Computed values

## gas-phase reaction [InCl2(OH)]2 → 2 InCl2(OH)
CCSD(T)//PBE0-D3(BJ) results
remark: not checked against measurements
dissociation enthalpy at 298 K: 223.8 kJ/mol

## gas-phase reaction [GaEt3]2 → 2 GaEt3
ωB97M(2)//PBE0-D3(BJ) results
remark: the dimer is a loose pair
dissociation enthalpy at 298 K: 25.7 kJ/mol

## gas-phase reaction [AlMe2Et]2 → 2 AlMe2Et
PBE0-D3(BJ) results
dissociation enthalpy at 298 K: 100.1 kJ/mol
reaction entropy at 298 K and 1 bar: 251 J/(mol K)

## gas-phase reaction [GaCl2Br]2 → 2 GaCl2Br
CCSD(T)//PBE0-D3(BJ) results
dissociation enthalpy at 298 K: 93.0 kJ/mol

## gas-phase reaction [TiCl4]2 → 2 TiCl4
ωB97M-V//PBE0-D3(BJ) results
remark: not checked against measurements; the dimer is a loose pair
dissociation enthalpy at 298 K: 11.5 kJ/mol
Gibbs energy of reaction at 298 K and 1 bar: -27 kJ/mol
Gibbs energy of reaction at 500 K and 1 bar: -58 kJ/mol
Gibbs energy of reaction at 700 K and 1 bar: -90 kJ/mol

## gas-phase reaction Hf2I8 → 2 HfI4
PBE0-D3(BJ) results
remark: not checked against measurements
dissociation enthalpy at 298 K: 34.1 kJ/mol
reaction entropy at 298 K and 1 bar: 166 J/(mol K)

## gas-phase reaction [YBr3]2 → 2 YBr3
r2SCAN-D4//PBE0-D3(BJ) results
remark: not checked against measurements
dissociation enthalpy at 298 K: 198.6 kJ/mol

## gas-phase reaction [Li(NEt2)]2 → 2 Li(NEt2)
PBE0-D3(BJ) results
remark: not checked against measurements
dissociation enthalpy at 298 K: 218.9 kJ/mol
reaction entropy at 298 K and 1 bar: 171 J/(mol K)

## gas-phase reaction [Zn(CF3)2]2 → 2 Zn(CF3)2
r2SCAN-D4//PBE0-D3(BJ) results
remark: not checked against measurements; the dimer is a loose pair
dissociation enthalpy at 298 K: 49.4 kJ/mol

## gas-phase reaction [InH2F]2 → 2 InH2F
r2SCAN-D4//PBE0-D3(BJ) results
remark: not checked against measurements
dissociation enthalpy at 298 K: 197.4 kJ/mol

## gas-phase reaction [GaI]2 → 2 GaI
CCSD(T)//PBE0-D3(BJ) results
dissociation enthalpy at 298 K: 64.8 kJ/mol

## gas-phase reaction [BMe2(NMe2)]2 → 2 BMe2(NMe2)
ωB97M(2)//PBE0-D3(BJ) results
remark: not checked against measurements
dissociation enthalpy at 298 K: 52.1 kJ/mol